DFT results

Crystal  Space group  System  Theory  Result
wolfram  Im-3m  randomly distributed substitutional Ag on W sites, 12.0 per 100 lattice sites  PBEsol  shortest distance from Ag to the nearest Ag 2.67 Å; shortest distance from Ag to the nearest W 2.72 Å; shortest distance from W to the nearest W 2.54 Å
NiSi  Pnma  randomly placed Ag atoms on Ni sites, 12.0 per 100 lattice sites, or 24% of the Ni sites  PBEsol  shortest distance from Ag to the nearest Ag 2.68 Å; shortest distance from Ag to the nearest Ni 2.62 Å; shortest distance from Ag to the nearest Si 2.37 Å; shortest distance from Ni to the nearest Ni 2.54 Å; shortest distance from Ni to the nearest Si 2.18 Å; shortest distance from Si to the nearest Si 2.45 Å